DFT results

transition-state theory on PBEsol with r²SCAN+rVV10's prefactor run on a single Cr adatom on Cu(100) (remark: the same calculation in r2SCAN+rVV10 missed its lab check on barriers) finished: rate constant k_hop(25 °C) per path, easiest direction = 110000 s⁻¹, rate constant k_hop(100 °C) per path, easiest direction = 3.5e+06 s⁻¹, rate constant k_hop(250 °C) per path, easiest direction = 1.8e+08 s⁻¹, rate constant k_hop(400 °C) per path, easiest direction = 1.6e+09 s⁻¹
transition-state theory on RPBE with r²SCAN+rVV10's prefactor run on adsorbed Ir monomer on compressively strained Ag(111) (3%, biaxial) (remark: not checked against measurements; functionals disagree on its spin) finished: rate constant k_hop(25 °C) per path, easiest direction = 3.6e+10 s⁻¹